With r2SCAN with HSE06's shift, we obtain for amorphous Ta50Nb44Si6 oxide (remark: a learned potential made the glass) a theoretical Tauc gap of 4.27 eV and a refractive index at 633 nm of 2.096. Calculations on non-crystalline 42.5La2O3-50.7TiO2-6.7Y2O3 (mol%) with r2SCAN with HSE06's shift (remark: a learned potential made the glass) yield a theoretical Tauc gap of 4.66 eV and a refractive index at 633 nm of 2.121. With r2SCAN with HSE06's shift, we obtain for non-crystalline 84.2ZrO2-10.5SrO-5.3Ta2O5 (mol%) (remark: a learned potential made the glass) a theoretical Tauc gap of 5.01 eV and a refractive index at 633 nm of 2.143. With r2SCAN with HSE06's shift, we obtain for non-crystalline Si0.93Zr0.07O0.364N1.091 (remark: a learned potential made the glass) a theoretical Tauc gap of 3.72 eV and a refractive index at 633 nm of 1.989. Calculations on amorphous Hf0.54Al0.32Y0.14OxNy (N/(N+O) = 0.22) with r2SCAN with HSE06's shift (remark: a learned potential made the glass) yield a theoretical Tauc gap of 4.12 eV and a refractive index at 633 nm of 2.103. Calculations on amorphous Hf70Zn30 oxide with r2SCAN with HSE06's shift (remark: a learned potential made the glass) yield a theoretical Tauc gap of 4.99 eV and a refractive index at 633 nm of 2.062. With r2SCAN with HSE06's shift, we obtain for non-crystalline Hf0.68Ba0.19Al0.13O1.042N0.468 (remark: a learned potential made the glass) a theoretical Tauc gap of 3.76 eV and a refractive index at 633 nm of 2.150. With r2SCAN with HSE06's shift, we obtain for non-crystalline 85SiO2-15CaO (mol%) (remark: a learned potential made the glass) a theoretical Tauc gap of 6.79 eV and a refractive index at 633 nm of 1.508. With r2SCAN with HSE06's shift, we obtain for non-crystalline Si0.66Ca0.18B0.16O0.52N0.813 (remark: a learned potential made the glass) a theoretical Tauc gap of 4.86 eV and a refractive index at 633 nm of 1.802. Calculations on amorphous Hf91Si9 oxide with r2SCAN with HSE06's shift (remark: a learned potential made the glass) yield a theoretical Tauc gap of 5.61 eV and a refractive index at 633 nm of 2.037. With r2SCAN with HSE06's shift, we obtain for non-crystalline 25.5B2O3-37.2SiO2-24.8BaO-12.4P2O5 (mol%) (remark: a learned potential made the glass) a theoretical Tauc gap of 7.08 eV and a refractive index at 633 nm of 1.559. Calculations on non-crystalline 47.3Ta2O5-36.6GeO2-5.3Nb2O5-10.7TiO2 (mol%) with r2SCAN with HSE06's shift (remark: a learned potential made the glass) yield a theoretical Tauc gap of 4.54 eV and a refractive index at 633 nm of 2.052. With r2SCAN with HSE06's shift, we obtain for non-crystalline 35.4HfO2-14.3Nb2O5-26.3WO3-24ZrO2 (mol%) (remark: a learned potential made the glass) a theoretical Tauc gap of 4.10 eV and a refractive index at 633 nm of 2.060. With r2SCAN with HSE06's shift, we obtain for non-crystalline Ge25Sb10Se65 (remark: a learned potential made the glass; this method failed a lab check: Tauc gap, between like materials) a theoretical Tauc gap of 1.77 eV. With r2SCAN with HSE06's shift, we obtain for non-crystalline Si0.86Zr0.14O0.687N0.875 (remark: a learned potential made the glass) a theoretical Tauc gap of 3.82 eV and a refractive index at 633 nm of 1.924. Calculations on amorphous Si44Ge17Te39 with r2SCAN with HSE06's shift (remark: a learned potential made the glass; this method failed a lab check: Tauc gap, between like materials) yield a theoretical Tauc gap of 0.855 eV.